Simulation summary

compound; space group; system; method; remark; result
C₄H₇BrINS₂; Cc; -4.5% uniaxial strain parallel to [100]; HSE06+D3; -; calculated direct gap E_g,dir 3.661 eV
V2CrSi6; C222; +2% biaxial strain in the (100) plane; r2SCAN; -; "longest Si–neighbour distance in the first coordination sphere 2.686 Å; strain along the (100) plane normal -0.696 %"
BaLaO₅Ti₂; P4/mmm; -; PBEsol; -; volume 13.2 Å^3/atom
CdPd₂; C2/m; -; PET-OMat-S (machine-learned potential); without LO-TO splitting; maximum zone-center phonon frequency (no LO-TO splitting) 187 cm⁻¹
Fe4Co3PdB4; Amm2; -; PBEsol; -; "unit-cell parameter a 7.092 Å; b-axis lattice constant 4.252 Å; unit-cell parameter c 7.116 Å; ρ 8.510 g/cm3; nearest-neighbor distance averaged over all atoms 2.073 Å; min. Fe–1NN distance 2.090 Å"
Ru3CuAl4; P2/m; -; MACE-MPA-0 (machine-learned potential); -; incompressibility 156 GPa
CuCN; P6mm; on the lattice of AuCN; rev-vdW-DF2; -; "harmonic average of the effective mass of holes over crystal directions 2.648 m0; median photon energy of the optical transitions 4.543 eV"
NaBiSn2O6; P4/mmm; -; r2SCAN; -; "ρ 7.156 g/cm3; nearest-neighbor distance averaged over all atoms 2.170 Å; unit-cell parameter a 4.026 Å; unit-cell parameter c 8.096 Å; avg. NN distance at the Bi site (12 neighbors) 2.743 Å"